wurtzite ZnS in P63mc | revPBE+D3(BJ) | minimum optical phonon frequency ω_min at the Γ point (imaginary modes negative): 63.92 cm^-1